DFT results

When SnMoS4 in P-6m2 is calculated with PBE+D3(BJ) (remark: doubtful: the cell is unstable against strain in DFT), the C11 is 183.9 GPa, the C12 is 57.35 GPa, the C13 is 9.56 GPa, the C33 is 50.35 GPa and the C44 is -11.80 GPa. We ran r2SCAN+rVV10 on SrSnO2 in P4mm (remark: doubtful: the cell is unstable against strain in DFT) and found that its C11 is 95.62 GPa, its C12 is 108.0 GPa, its C13 is 44.75 GPa, its C33 is 27.39 GPa and its C44 is 33.97 GPa. When K2CaNI in P4/mmm is calculated with PET-MAD-S 1.6 (machine-learned potential), the C11 is 38.76 GPa, the C12 is 0.30 GPa, the C13 is 14.26 GPa, the C33 is 114.9 GPa and the C44 is 19.60 GPa. We ran PET-OMat-S (machine-learned potential) on GdIn in Pm-3m (cell parameters taken from CaIn) and found that its C11 is 36.32 GPa, its C12 is 43.91 GPa and its C44 is 35.36 GPa. We ran PET-OMat-S (machine-learned potential) on AuVTe2 in P-3m1 (remark: not the ground state) and found that its C11 is 104.2 GPa, its C12 is 68.64 GPa, its C13 is 53.20 GPa, its C33 is 101.5 GPa, its C44 is -0.43 GPa and its ω_max(Γ) of the simulation cell is 178.9 1/cm. When InBN2 in P3m1 is calculated with PET-OMAD-S (machine-learned potential) (remark: doubtful: the cell is unstable against strain in DFT), the C11 is 104.5 GPa, the C12 is 244.0 GPa, the C13 is 110.1 GPa, the C33 is 546.0 GPa and the C44 is 62.23 GPa. We ran MACE-MPA-0 (machine-learned potential) on AgIn3O2 in R-3m and found that its C11 is 37.29 GPa, its C12 is 42.28 GPa, its C13 is 36.92 GPa, its C33 is 34.30 GPa and its C44 is 1.29 GPa. We ran CHGNet 0.3.0 (machine-learned potential) on B2 PtAl and found that its C11 is 168.1 GPa, its C12 is 187.4 GPa and its C44 is 45.88 GPa. When ScBN2 in P-6m2 is calculated with rVV10 (remark: doubtful: the cell is unstable against strain in DFT), the C11 is -1515 GPa, the C12 is 2009 GPa, the C13 is 44.57 GPa, the C33 is 111.1 GPa and the C44 is 52.63 GPa. When CdPtCl6 in R-3m is calculated with PET-MAD-S 1.6+D3(BJ) (machine-learned potential), the C11 is 12.28 GPa, the C12 is 4.77 GPa, the C13 is 8.50 GPa, the C33 is 59.59 GPa and the C44 is 4.64 GPa. We ran rev-vdW-DF2 on LiIn2Sn in Fm-3m (remark: doubtful: the cell is unstable against strain in DFT) and found that its C11 is 24.31 GPa, its C12 is 41.20 GPa and its C44 is 1.89 GPa. When NiAu2InSn in P3m1 is calculated with PET-OMat-S (machine-learned potential), the C11 is 78.74 GPa, the C12 is 93.31 GPa, the C13 is 54.88 GPa, the C33 is 95.13 GPa and the C44 is 10.02 GPa. We ran MACE-MPA-0 (machine-learned potential) on MgPbS2 in P-4m2 (remark: doubtful: the cell is unstable against strain in DFT) and found that its C11 is 51.56 GPa, its C12 is 22.28 GPa, its C13 is 33.83 GPa, its C33 is 66.76 GPa and its C44 is -10.60 GPa. We ran EAM (force field) on NiCuAl in F-43m and found that its C11 is 115.0 GPa, its C12 is 103.6 GPa and its C44 is -3.24 GPa. We ran PET-MAD-S 1.6 (machine-learned potential) on NbCu2 in P6422 and found that its C11 is 255.7 GPa, its C12 is 146.4 GPa, its C13 is 93.06 GPa, its C33 is 245.6 GPa and its C44 is -107.5 GPa. We ran MACE-MPA-0 (machine-learned potential) on CuTlC2O6 in R-3 and found that its C11 is 91.02 GPa, its C12 is 101.3 GPa, its C13 is 38.24 GPa, its C33 is 75.28 GPa and its C44 is -2.06 GPa.